Crystal  System  Functional  Remark  Energy of the molecule beside the bond before it reacts (relative to the free gas and the empty glass) [eV]
low-k organosilicate glass (SiCOH) with a 2:3 CH3:Si ratio (Si27C18O45H54 supercell)  reaction Si-CH3 + NH3 → Si-NH2 + CH4 of one molecule with one Si-CH3 bond, one bond chosen for product stability, 1.83 Å long, coordination 3 O + 1 C at the attacked Si and 3 H + 1 Si at the leaving C, angles to the bond at that C 110°, 111°, 113°  r2SCAN+rVV10  not checked against measurements; the glass is a bond-switching model  -0.27
amorphous Si36N22C28H54 (SiCN:H, [H] = 39 at.%)  reaction Si-H + H2O → Si-OH + H2 of one molecule with one Si-H bond, for a representative 1.5 Å bond between the Si under attack (bound to 1 H, 1 N, 2 C) and the leaving-group H (bound to 1 Si)  PBE0-D3(BJ) on r2SCAN+rVV10 geometries  not checked against measurements; the glass is a bond-switching model  -0.44
fluorosilicate glass (SiOF) with 7% F (modelled as Si36F8O68)  reaction Si-F + H2O → Si-OH + HF of one molecule with one Si-F bond, at one 1.58 Å bond picked as typical, with the attacked Si bonded to F at 1.58, O at 1.60, O at 1.61 and O at 1.61 Å, and the leaving F to 1 Si  r2SCAN+rVV10  not checked against measurements; the glass is a bond-switching model  -0.07
a-Si:H with 10 at.% H (H12Si108 model)  reaction Si-Si + H2 → Si-H + H-Si of one molecule with one Si-Si bond, at one 2.37 Å bond selected for its low-energy transition state, attacked Si coordinated to 4 Si, leaving Si to 4 Si at 84°, 121° and 131° to that bond  r2SCAN+rVV10  not checked against measurements; a learned potential made the glass; some cells of the glass have a lower form  0.22
amorphous SiOCN with 11% H (modelled as Si40O40N18C10H14)  reaction Si-C + NH3 → Si-NH2 + H-C of one molecule with one Si-C bond, at one 1.98 Å bond picked for a low transition state and for a low product, with the attacked Si bonded to 2 O, 1 N and 1 C, and the leaving C to 2 H and 2 Si at angles of 97°, 109° and 140° to the bond  rev-vdW-DF2 on r2SCAN+rVV10 geometries  not checked against measurements; the glass is a bond-switching model; other bonds change too  -0.28
HfO2 glass  reaction Hf-O + CH3OH → Hf-OCH3 + H-O of one molecule with one Hf-O bond, for one representative 2.2 Å Hf–O bond, attacked Hf coordinated by 8 O, leaving O by 3 Hf, at 103° and 144° to the breaking bond  r2SCAN+rVV10  not checked against measurements; a learned potential made the glass; other bonds change too; the search is unsure in glasses with a metal  2.22
a-SiN:H with 20 at.% H (Si44N62H26 model)  reaction Si-N + H2 → Si-H + H-N of one molecule with one Si-N bond, one bond selected for low product energy, r = 1.78 Å, CN(attacked Si) = 4 N, CN(leaving N) = 3 Si, angles to the bond at the leaving atom 124° and 124°  PBE0-D3(BJ) on r2SCAN+rVV10 geometries  not checked against measurements; the glass is a bond-switching model  -0.01
Si2N2O glass  reaction Si-O + HCl → Si-Cl + H-O of one molecule with one Si-O bond, for one representative 1.64 Å Si–O bond, attacked Si coordinated by 1 O and 3 N, leaving O by 2 Si, Si–O–Si angle 126°  r2SCAN+rVV10  not checked against measurements; a learned potential made the glass  -0.06
organosilicate glass (SiCOH) with CH2 as a quarter of its bridges (modelled as Si32C16O48H32)  reaction Si-O + H2 → Si-H + H-O of one molecule with one Si-O bond, at one 1.63 Å bond picked for a low transition state, with the attacked Si bonded to 3 O and 1 C, and the leaving O to 2 Si at an angle of 138° to the bond  PBE0-D3(BJ) on r2SCAN+rVV10 geometries  not checked against measurements; the glass is a bond-switching model  -0.15
densified amorphous SiO2  reaction Si-O + HF → Si-F + H-O of one molecule with one Si-O bond, at one 1.64 Å bond picked for a low product, with the attacked Si bonded to 4 O, and the leaving O to 2 Si at an angle of 123° to the bond  r2SCAN+rVV10  not checked against measurements; the glass is a bond-switching model  0.01
a-SiC:H with 42 at.% H (modeled as Si40C44H60)  reaction Si-C + HF → Si-F + H-C of one molecule with one Si-C bond, at a representative 1.92 Å Si–C bond, with the attacked Si coordinated by 4 C, and the leaving C by 2 H and 2 Si at 103°, 109° and 120° to that bond  PBE0-D3(BJ) on r2SCAN+rVV10 geometries  not checked against measurements; the glass is a bond-switching model  0.48
PSG with a 1:8 P:Si atomic ratio (modeled as Si32P4O74)  reaction P-O + HCl → P-Cl + H-O of one molecule with one P-O bond, single site picked for low TS energy, d(P–O) = 1.58 Å, attacked P coordination 4 O, leaving O coordination 1 P + 1 Si, ∠P–O–Si = 137°  r2SCAN+rVV10  not checked against measurements; the glass is a bond-switching model  -0.25
amorphous Si-O-C network in which 9% of the atoms are C and none are H (model stoichiometry Si42C10O64)  reaction Si-O + HCl → Si-Cl + H-O of one molecule with one Si-O bond, for one representative 1.63 Å Si–O bond, attacked Si coordinated by 4 O, leaving O by 2 Si, Si–O–Si angle 134°  r2SCAN on r2SCAN+rVV10 geometries  not checked against measurements; the glass is a bond-switching model  1.26
a-SiO2 (1 OH per 6 Si, Si36O75H6 supercell)  reaction Si-OH + H2 → Si-H + H2O of one molecule with one Si-OH bond, at one 1.62 Å bond in a linkage with Si–O–H angle 114°, chosen for a low saddle-point energy, nearest neighbours 4 O for the attacked Si and 1 H plus 1 Si for the leaving O  r2SCAN+rVV10  not checked against measurements; the glass is a bond-switching model  -0.13
borophosphosilicate glass (Si28B6P4O75, B:P:Si = 3:2:14)  reaction B-O + HF → B-F + H-O of one molecule with one B-O bond, one typical site, d(B–O) = 1.36 Å, ∠B–O–Si = 127°, attacked B coordination 3 O, leaving O coordination 1 B + 1 Si  r2SCAN+rVV10  not checked against measurements; the glass is a bond-switching model  -0.71
glassy SiO_x at x = 1.5 (Si44O66 structural model)  reaction Si-O + H2O → Si-OH + H-O of one molecule with one Si-O bond, for one representative 1.63 Å Si–O bond, attacked Si coordinated by 4 O, leaving O by 2 Si, Si–O–Si angle 156°  PBE0-D3(BJ) on r2SCAN+rVV10 geometries  not checked against measurements; the glass is a bond-switching model  -0.36